Computed values

Crystal & System & Functional & Remark & Result \\
\hline
the reaction Zr(CH3O)(MeCp)2(CH3)* → Zr(CH3O)(MeCp)2* + CH3* on Al-terminated D023-ZrAl3(110) & - & harmonic transition-state theory on RPBE//rev-vdW-DF2 & the reactant is unbound in this method, so this means little & log10 of the forward rate constant in s⁻¹ (200 °C) 7.1; log10 of the forward rate constant in s⁻¹ (300 °C) 8.2; log10 of the forward rate constant in s⁻¹ (400 °C) 8.9 \\
Al(C$_{2}$H$_{5}$)$_{3}$* → Al(C$_{2}$H$_{5}$)$_{2}$* + C$_{2}$H$_{5}$* step on Al-terminated RuAl(100) already holding 7.4 CO* per nm² & 1.07 nm² surface supercell & harmonic transition-state theory on rev-vdW-DF2 & this method missed its lab check on clean surfaces' barriers; the layer rearranges into a lower form than its reference; the barrier may be too high, as the path starts above the reactants' lowest state; the surface itself rearranges; the layer rearranges into a higher form than its reference, and a lower one may exist; an earlier saddle may be higher; may be too fast, as any rise to the separated fragments isn't counted & log10 of the forward rate constant in s⁻¹ (200 °C) 5.2; log10 of the forward rate constant in s⁻¹ (300 °C) 6.5; log10 of the forward rate constant in s⁻¹ (400 °C) 7.4 \\
reaction MoO2(acac)2* → MoO(acac)2* + O* on Mo(321) precovered with 5.4 CH3 per nm² & 1.67 nm² cell, acac: acetylacetonate & harmonic transition-state theory on rev-vdW-DF2 & this method missed its lab check on clean surfaces' barriers; the layer rearranges into a higher form than its reference, and a lower one may exist; the barrier may be far too high, as the path may not begin at the reactant's lowest pose; the search may have missed a lower arrangement of the layer; may be too fast, as any rise to the separated fragments isn't counted & log10 of the forward rate constant in s⁻¹ (200 °C) -3.6; log10 of the forward rate constant in s⁻¹ (300 °C) -0.5; log10 of the forward rate constant in s⁻¹ (400 °C) 1.6 \\
the reaction WF6* → WF5* + F* on Si-terminated tetragonal WSi2(112) precovered with 7.2 H per nm² & 1.24 nm² cell & harmonic transition-state theory on rev-vdW-DF2 & this method missed its lab check on clean surfaces' barriers; the layer rearranges into a higher form than its reference, and a lower one may exist; only an estimate, as no saddle converged; may be too fast, as any rise to the separated fragments isn't counted & log10 of the forward rate constant in s⁻¹ (200 °C) 7.3; log10 of the forward rate constant in s⁻¹ (300 °C) 8.1; log10 of the forward rate constant in s⁻¹ (400 °C) 8.7 \\
the reaction Ru(hfac)2(CO)2* → Ru(CF3C(O)CC(CF3)O)(hfac)(CO)2* + H* on Ru(0001) precovered with 5.0 H per nm² & 1.59 nm² cell, hfac: hexafluoroacetylacetonate & harmonic transition-state theory on optB88-vdW//rev-vdW-DF2 & the same calculation in rev-vdW-DF2 missed its lab check on clean surfaces' barriers; the search may have missed a lower arrangement of the layer; may be too fast, as any rise to the separated fragments isn't counted & log10 of the forward rate constant in s⁻¹ (200 °C) 4.9; log10 of the forward rate constant in s⁻¹ (300 °C) 6.4; log10 of the forward rate constant in s⁻¹ (400 °C) 7.4 \\
reaction H2* + Cl* → HCl* + H* on Si-terminated tetragonal MoSi2(112) precovered with 8.1 Cl per nm² & 1.24 nm² surface supercell & harmonic transition-state theory on RPBE//rev-vdW-DF2 & the surface itself rearranges; the layer rearranges into a lower form than its reference; the layer has a lower arrangement that the search missed; may include a further rebuilding of the surface & log10 of the forward rate constant in s⁻¹ (200 °C, per site at unit coverages) -4.4; log10 of the forward rate constant in s⁻¹ (300 °C, per site at unit coverages) -2.0; log10 of the forward rate constant in s⁻¹ (400 °C, per site at unit coverages) -0.3; log10 of the backward rate constant in s⁻¹ (300 °C, per site at unit coverages) -4.7 \\
F transfer from adsorbed Al(CH$_{3}$CH(CH$_{2}$)CH$_{3}$)2F to the Al-terminated Ni$_{2}$Al$_{3}$(10$\bar{1}$1) surface to leave adsorbed Al(CH$_{3}$CH(CH$_{2}$)CH$_{3}$)2 & - & harmonic transition-state theory on r2SCAN+rVV10//rev-vdW-DF2 & the same calculation in rev-vdW-DF2 missed its lab check on barriers & log10 of the forward rate constant in s⁻¹ (200 °C) 6.0; log10 of the forward rate constant in s⁻¹ (300 °C) 7.3; log10 of the forward rate constant in s⁻¹ (400 °C) 8.2; log10 of the backward rate constant in s⁻¹ (300 °C, per site at unit coverages) 7.8; log10 of the reaction probability per collision from the gas (300 °C) 0.0 \\
Ni(PF$_{3}$)$_{2}$* → Ni(PF$_{3}$)* + PF$_{3}$* on Al-terminated NiAl(100) & - & harmonic transition-state theory on rev-vdW-DF2 & this method missed its lab check on barriers; the barrier may be far too high, as the top wasn't joined to the reactant; no saddle, as the path falls straight to the products & log10 of the forward rate constant in s⁻¹ (200 °C) 7.1; log10 of the forward rate constant in s⁻¹ (300 °C) 8.1; log10 of the forward rate constant in s⁻¹ (400 °C) 8.9; log10 of the backward rate constant in s⁻¹ (300 °C, per site at unit coverages) -3.1 \\
reaction Al(CH3CH(CH2)CH3)2(hfac)* → Al(CH3CH(CH2)CH3)2* + hfac* on Al/Cu-terminated η2-CuAl(001) (axes b < c < a) & hfac: hexafluoroacetylacetonate & harmonic transition-state theory on optB88-vdW//rev-vdW-DF2 & the same calculation in rev-vdW-DF2 missed its lab check on barriers; only an estimate, as no saddle converged & log10 of the forward rate constant in s⁻¹ (200 °C) -0.2; log10 of the forward rate constant in s⁻¹ (300 °C) 2.2; log10 of the forward rate constant in s⁻¹ (400 °C) 3.9; log10 of the backward rate constant in s⁻¹ (300 °C, per site at unit coverages) 7.7; log10 of the reaction probability per collision from the gas (300 °C) 0.0 \\
loss of one H atom from adsorbed (CH₃)₂NNH₂ to the Ir(111) surface, leaving CH₃N(CH₂)NH₂* and H*, at a NH precoverage of 7.8 per nm² & A = 1.03 nm² & harmonic transition-state theory on rev-vdW-DF2 & this method missed its lab check on clean surfaces' barriers; the layer has a lower arrangement that the search missed; may be too fast, as any rise to the separated fragments isn't counted & log10 of the forward rate constant in s⁻¹ (200 °C) -1.2; log10 of the forward rate constant in s⁻¹ (300 °C) 1.2; log10 of the forward rate constant in s⁻¹ (400 °C) 2.9; log10 of the reaction probability per collision from the gas (300 °C, if the layer doesn't block it) -9.0 \\
the reaction Co(iPr-dad)2* → Co(CH3CH(CH3)NCHCNCH(CH3)CH3)(iPr-dad)* + H* on Si-terminated CoSi2(111) precovered with 16.1 Si per nm² & 1.49 nm² cell, iPr-dad: 1,4-diisopropyl-1,4-diazabutadiene & harmonic transition-state theory on optB88-vdW//rev-vdW-DF2 & the same calculation in rev-vdW-DF2 missed its lab check on clean surfaces' barriers; the barrier may be too high, as the path starts above the reactants' lowest state; may be too fast, as any rise to the separated fragments isn't counted & log10 of the forward rate constant in s⁻¹ (200 °C) 2.5; log10 of the forward rate constant in s⁻¹ (300 °C) 4.2; log10 of the forward rate constant in s⁻¹ (400 °C) 5.4; log10 of the reaction probability per collision from the gas (300 °C) -1.2 \\
Mo(N(CH$_{3}$)$_{2}$)4* → Mo(N(CH$_{3}$)$_{2}$)3* + N(CH$_{3}$)$_{2}$* on the Si-terminated Mo$_{5}$Si$_{3}$(110) surface & - & harmonic transition-state theory on optB88-vdW//rev-vdW-DF2 & the same calculation in rev-vdW-DF2 missed its lab check on barriers; the barrier may be far too high, as the top wasn't joined to the reactant; no saddle, as the path falls straight to the products & log10 of the forward rate constant in s⁻¹ (200 °C) 8.6; log10 of the forward rate constant in s⁻¹ (300 °C) 9.2; log10 of the forward rate constant in s⁻¹ (400 °C) 9.6; log10 of the backward rate constant in s⁻¹ (300 °C, per site at unit coverages) -2.8; log10 of the reaction probability per collision from the gas (300 °C) 0.0 \\